DFT results

Al(Me-amd)I2 adsorbed on Al/Ni-terminated NiAl(110), Me-amd: N,N'-dimethylacetamidinate; detailed balance with unit sticking on rev-vdW-DF2 (remark: this method missed its lab check on binding energies; some starts fell apart, so it may be short-lived); log10 of the desorption rate constant in s⁻¹ (200 °C) 2.5
AlH$_{2}$(CH$_{2}$CHCH$_{2}$)(ads) on Ni$_{2}$Al$_{3}$(10-11) with Al termination; detailed balance with unit sticking on r2SCAN+rVV10//rev-vdW-DF2 (remark: the same calculation in rev-vdW-DF2 missed its lab check on binding energies); log10 of the desorption rate constant in s⁻¹ (200 °C) -11.4; log10 of the desorption rate constant in s⁻¹ (300 °C) -6.0; log10 of the desorption rate constant in s⁻¹ (400 °C) -2.3
Al(CH$_{3}$CH(CH$_{2}$)CH$_{3}$)F$_{2}$ on Al-terminated D0_23 ZrAl$_{3}$(110); detailed balance with unit sticking on r2SCAN+rVV10//rev-vdW-DF2 (remark: the same calculation in rev-vdW-DF2 missed its lab check on binding energies); log10 of the desorption rate constant in s⁻¹ (200 °C) -7.0; log10 of the desorption rate constant in s⁻¹ (300 °C) -2.7; log10 of the desorption rate constant in s⁻¹ (400 °C) 0.4
Al(C2H5)2Cl adsorbed on Al/Cu-terminated θ-CuAl2(101); detailed balance with unit sticking on rev-vdW-DF2 (remark: this method missed its lab check on binding energies); log10 of the desorption rate constant in s⁻¹ (200 °C) 2.3; log10 of the desorption rate constant in s⁻¹ (300 °C) 4.9; log10 of the desorption rate constant in s⁻¹ (400 °C) 6.7